First-principles data

formula & case & theory & remark & mean initial-state ΔE$_B$(O 1s) relative to the same atoms with no defect [eV] \\
\hline
InGaZnO$_4$ (amorphous) & 18 O atoms (those within 4 Å of the defect) at an O vacancy holding two H (charge 0; as two H on metals; the missing O was bonded to 2 In, 1 Ga and 1 Zn; nearest metals Ga at 2.1 Å, In at 2.2 Å, Zn at 2.3 Å, In at 2.5 Å and Zn at 3.2 Å) & r²SCAN & not checked against measurements; a learned potential made the glass & 0.00 \\